Computed values

1. rhombohedral CoCu3 in R-3m, #166: DFT-PBEsol DOS near E_F (about ±0.2 eV) 0.663 states/eV per atom, mean carrier speed at the Fermi energy 4.226 10⁵ m/s, spin polarization around the Fermi energy -50.65 %, maximum local spin moment 1.579 μB
2. rhombohedral SnP3 (tin triphosphide) in R-3m, #166: DFT-PBE DOS near E_F (about ±0.2 eV) 0.236 states/eV per atom
3. TiSi2TaC4 in P3m1, +0.8% biaxial strain in the (11-20) plane: DFT-PBE DOS near E_F (about ±0.2 eV) 0.288 states/eV per atom, energy relative to the unstrained structure 1.754 meV per atom, direction-averaged in-plane stress σ_ip (positive for tension) 3.116 GPa
4. SnSeTe in P3m1, on the lattice of ZrSeTe: rVV10 DOS near E_F (about ±0.2 eV) 0.445 states/eV per atom, mean carrier speed at the Fermi energy 6.213 10⁵ m/s
5. AlGaCuS4, nanosheet: optB88-vdW DOS near E_F (about ±0.2 eV) 0.330 states/eV per atom
6. monoclinic Ni4SiGe3 in Pm, #6, at a pressure of 6 GPa: DFT-PBE DOS near E_F (about ±0.2 eV) 0.308 states/eV per atom
7. Cu6GaSn in Pmm2, +0.8% biaxial strain in the (001) plane: DFT-PBE (remark: doubtful: the k-mesh, or the interpolation on it, may be too coarse) DOS near E_F (about ±0.2 eV) 0.290 states/eV per atom
8. trigonal AuBiSe2 in P3m1, #156: DFT (LDA) DOS near E_F (about ±0.2 eV) 0.261 states/eV per atom, mean carrier speed at the Fermi energy 4.488 10⁵ m/s
9. hexagonal Fe6PtNi in P-6m2, #187: DFT-PBEsol DOS near E_F (about ±0.2 eV) 1.517 states/eV per atom, spin polarization around the Fermi energy 53.59 %, maximum local spin moment 1.222 μB
10. rock-salt lanthanum antimonide, (001)-plane biaxial strain: +2%, cell clamped out of plane: rSCAN (remark: doubtful) DOS near E_F (about ±0.2 eV) 0.069 states/eV per atom
11. orthorhombic YZnSn in Ima2, #46: AM05 DOS near E_F (about ±0.2 eV) 0.574 states/eV per atom
12. orthorhombic CaCuOSe in Cmcm, #63: DFT-PBE DOS near E_F (about ±0.2 eV) 0.411 states/eV per atom
13. trigonal Ge2SbGaTe5 in P3m1, #156, (0001)-plane biaxial strain: -1.6%: MS2 DOS near E_F (about ±0.2 eV) 0.326 states/eV per atom
14. trigonal GaAlNAs in P3m1, #156, in the unit cell of GaAlNP: DFT-PBE DOS near E_F (about ±0.2 eV) 0.132 states/eV per atom
15. trigonal Cu2MgHfS4 in P-3m1, #164: PBE+rVV10L DOS near E_F (about ±0.2 eV) 0.478 states/eV per atom
16. CoNiGeSi in Pmc21, -2.25% biaxial strain in the (100) plane: DFT-PBE DOS near E_F (about ±0.2 eV) 0.296 states/eV per atom, energy relative to the unstrained structure 3.857 meV per atom, direction-averaged in-plane stress σ_ip (positive for tension) -2.416 GPa
17. trigonal VSnS2Se2 in P3m1, #156, (0001)-plane biaxial strain: +2%, cell clamped out of plane: DFT (LDA) DOS near E_F (about ±0.2 eV) 0.488 states/eV per atom, spin polarization around the Fermi energy 81.78 %, maximum local spin moment 1.462 μB
18. orthorhombic Ta2WTiSi4 in Pmm2, #25: DFT (LDA) DOS near E_F (about ±0.2 eV) 0.446 states/eV per atom
19. cubic KLaHfBiO6 in F-43m, #216, in the unit cell of KLaHfFeO6: DFT-PBEsol (remark: doubtful) DOS near E_F (about ±0.2 eV) 0.476 states/eV per atom
20. Ta in Im-3m: LAK DOS near E_F (about ±0.2 eV) 1.248 states/eV per atom, mean carrier speed at the Fermi energy 5.839 10⁵ m/s
21. fcc ruthenium: DFT-PBEsol DOS near E_F (about ±0.2 eV) 1.043 states/eV per atom, mean carrier speed at the Fermi energy 6.971 10⁵ m/s, Voigt–Reuss–Hill shear modulus 197.2 GPa, modulus of elasticity (Hill average) 497.5 GPa, second-order elastic constant C11 518.5 GPa, second-order elastic constant C12 261.8 GPa [expt.: Ru (P63/mmc): shear modulus 176 GPa; Ru (hcp, P63/mmc): Young's modulus 414 GPa (293 K, static)]
22. MoB in I41/amd: DFT-r2SCAN DOS near E_F (about ±0.2 eV) 0.312 states/eV per atom
23. cubic BaSrHfNbO6 in F-43m, #216: DFT-r2SCAN DOS near E_F (about ±0.2 eV) 0.230 states/eV per atom
24. monoclinic titanium monoxide, (001)-plane biaxial strain: +2%: DFT-r2SCAN DOS near E_F (about ±0.2 eV) 0.298 states/eV per atom, energy relative to the unstrained structure 11.04 meV per atom, direction-averaged in-plane stress σ_ip (positive for tension) 7.952 GPa